Computed values

Within r2SCAN, Ti10Ga3Sb3 [Fmm2] is found to have a G of 74 GPa and an E of 187 GPa. Within r²SCAN+D4, Bi8Se3 [R-3m] is found to have a G of 18 GPa and an E of 46 GPa. Within r2SCAN, Ga2AlAsTe3 [P1] is found to have a G of 25 GPa and an E of 61 GPa. Within r2SCAN, half-Heusler ThPtSn is found to have a G of 46 GPa and an E of 122 GPa. Within r²SCAN+D4, Ge2Te3 [C2] is found to have a G of 8 GPa and an E of 21 GPa. GdMnGe2O7 [Cmme] was studied in r²SCAN+U, where its G equals 72 GPa and its E equals 186 GPa. Cu5Au4Al [P-1] was studied in r2SCAN, where its G equals 36 GPa and its E equals 99 GPa. InGeS3 [P-31m] was studied in r²SCAN+rVV10, where its G equals 19 GPa and its E equals 49 GPa.